{"formula": "EuNiSi3", "sg": "I4mm", "xc": "r2SCAN", "N(E) within ~0.2 eV of EF [states/eV per atom]": 0.422, "spin polarization near the Fermi level [%]": 38.53, "largest single-site spin moment (m_max) [Bohr magnetons]": 6.383}
{"formula": "Br", "sg": "I4/mmm", "xc": "PBEsol+D3", "remark": "doubtful: it includes the strain energy of another functional's geometry", "relative energy vs. the Cmce polymorph [meV atom⁻¹]": 55.75}
{"formula": "C2H4N2O2", "sg": "P21/c", "case": "at 6 GPa", "xc": "HSE06+D3", "electron band mass [m_e]": 1.03}
{"formula": "MgMnPd2", "sg": "R-3m", "xc": "r2SCAN", "net magnetization [μB/atom]": 0.00}
{"formula": "Pt6GeSi2", "sg": "Fmmm", "xc": "r2SCAN", "N(E) within ~0.4 eV of EF [states/eV per atom]": 0.263}
{"formula": "PbHfS3", "sg": "R3c", "xc": "HSE06", "electron band mass [m_e]": 0.42}
{"formula": "Pb2BiTaO6", "sg": "C2/m", "xc": "PBEsol", "bulk modulus K [GPa]": 129}
{"formula": "Zr4C2PSe", "sg": "P-6m2", "xc": "r2SCAN", "mean atomic volume [Å³ per atom]": 16.2}
{"formula": "Sb3Ga3N5As", "sg": "P3m1", "case": "ε_biax = +0.5% in the (0001) plane", "xc": "r²SCAN+D3(BJ)", "calculated bandgap energy [eV]": 0.00}
{"formula": "Fe3CoNi8", "sg": "Cmmm", "case": "ε_biax = +1.5% in the (001) plane", "xc": "PBEsol", "first-shell Fe bond distance (max.) [Å]": 2.500, "strain perpendicular to the (001) plane [%]": -1.666}
{"formula": "BaYLiTe3", "sg": "P2_1/m", "xc": "LDA", "calculated direct gap Eg,dir [eV]": 0.869}
{"formula": "SnZrSe2Te2", "sg": "Cm", "xc": "r²SCAN-L", "remark": "doubtful: it includes the strain energy of another functional's geometry", "heat of formation [eV per atom]": -0.72}
{"formula": "Ru7Pb3", "sg": "C2/m", "xc": "r2SCAN", "mass density [g/cm3]": 13.49, "average nearest-neighbour interatomic distance [Å]": 2.635, "lattice constant a [Å]": 13.13, "unit cell dimension b [Å]": 4.594, "c lattice constant [Å]": 5.576, "cell angle beta (conventional cell) [°]": 103.4}
{"formula": "NaCrHfTe4", "sg": "Cm", "case": "spins antiparallel between neighbouring (010) planes", "xc": "PBEsol", "largest single-site spin moment (m_max) [Bohr magnetons]": 2.990, "energy relative to the FM-initialized state [meV per Cr atom]": -0.77}
{"formula": "Pt5Au", "sg": "Cmmm", "xc": "PBEsol", "N(E) within ~0.2 eV of EF [states/eV per atom]": 1.380}
{"formula": "TiSn2S4Se2", "sg": "Cm", "xc": "MGGAC", "calculated bandgap energy [eV]": 0.85}